DFT results

According to MACE-MPA-0 (machine-learned potential), Zr3Te (P4/mmm, tetragonal) has a volume of 24.9 Å³ per atom. At the DFT-HSE06 level, IrO2 (Pa-3, cubic) shows a calculated band gap of 0.00 eV. In the lab, IrO2 (rutile, P42/mnm) shows a band gap of 0 eV (metallic, no gap). According to DFT-r2SCAN, PbWF6 (Fm-3m, cubic) (remark: without LO-TO splitting) has a highest zone-center phonon of 610 cm⁻¹. At the DFT-HSE06 level, Hf4CuZn (P4/mmm, tetragonal) shows a density of states within about 0.2 eV of the Fermi level of 0.428 states/eV per atom, a shear modulus (Hill average) of 70.26 GPa, a Young's modulus (Hill average) of 175.2 GPa, an elastic constant C11 of 209.8 GPa, an elastic constant C12 of 50.41 GPa and an elastic constant C13 of 88.57 GPa.